First-principles data

Task: estimate the PBEsol on rescaled r²SCAN geometries result for cleavage along a (111) plane doped with Pd at Al sites in aluminum (space group Fm-3m) (palladium sheet concentration 3.63/nm², equivalent to 1 in every 4 primitive planar cells, neutral supercell, split at an interlayer distance of 2.30 Å) (remark: not checked against measurements).
Answer: Griffith work of fracture after relaxation (both fracture surfaces together) 1.955 J/m^2

Q: What does r²SCAN+rVV10 on r²SCAN geometries give for (11-20) cleavage of tungsten carbide (space group P-6m2) (structure type WC, layer spacing d = 1.46 Å at the cleavage plane, two W–C-terminated surfaces) (remark: not checked against measurements; r2SCAN probably overstates the clean faces' magnetism)?
A: The relaxed W_sep (1×1 cell, total for the two surfaces) is 8.86 J/m^2, the unrelaxed cleavage energy (total for both faces) is 9.98 J/m^2 and the rigid-block cohesive strength estimated at the separation of maximum traction in r2SCAN is 72.8 GPa.

Q: What does r²SCAN give for cleavage on the (001) plane of HfO2 (space group P21/c) (baddeleyite structure, axes a < b < c, β = 100°, cut between atomic planes 0.21 Å apart, with O outermost on both sides, reconstructed in a cell of 5.11 × 10.36 Å) (remark: not checked against measurements)?
A: The relaxed W_sep (two-surface total, lowest-energy r2SCAN geometry found) is 3.38 J/m^2.

Task: estimate the RPBE on rescaled r²SCAN geometries result for (111) cleavage of titanium carbide (space group Fm-3m) (cleaved between atomic layers 1.25 Å apart, one surface C-terminated and the other Ti-terminated) (remark: not checked against measurements; may be of another magnetic state).
Answer: relaxed W_sep (1×1 cell, total for the two surfaces) 9.11 J/m^2, unrelaxed cleavage energy (total for both faces) 10.90 J/m^2 and rigid-block cohesive strength estimated at the separation of maximum traction in r2SCAN 71.2 GPa

Q: What does GGA-PBEsol give for (0001) cleavage through a layer of interstitial H in cobalt (space group P63/mmc) (hydrogen sheet concentration 4.78/nm², equivalent to 1 in every 4 primitive planar cells, neutral supercell, split at an interlayer distance of 1.98 Å) (remark: not checked against measurements)?
A: The Griffith work of fracture after relaxation (both fracture surfaces together) is 4.59 J/m^2.

Q: What does r²SCAN+rVV10 on r²SCAN geometries give for cleavage along a (111) plane doped with Ga at Cu sites in copper (space group Fm-3m) (gallium sheet concentration 4.52/nm², equivalent to 1 in every 4 primitive planar cells, neutral supercell, split at an interlayer distance of 2.06 Å) (remark: not checked against measurements)?
A: The Griffith work of fracture after relaxation (both fracture surfaces together) is 3.31 J/m^2.

Task: estimate the PBEsol on rescaled r²SCAN geometries result for (110) cleavage of titanium trialuminide (space group I4/mmm) (D022 structure, cut between atomic planes 1.35 Å apart, with Al outermost on one side and Ti and Al on the other) (remark: not checked against measurements; may be of another magnetic state; may depend on the slab's thickness).
Answer: relaxed W_sep (1×1 cell, total for the two surfaces) 3.59 J/m^2

Q: What does r²SCAN+rVV10 on r²SCAN geometries give for (311) cleavage of magnesium oxide (space group Fm-3m) (cleaved between atomic layers 0.63 Å apart, one surface O-terminated and the other Mg-terminated) (remark: not checked against measurements; may depend on the slab's thickness)?
A: The relaxed W_sep (1×1 cell, total for the two surfaces) is 7.54 J/m^2 and the unrelaxed cleavage energy (total for both faces) is 8.33 J/m^2.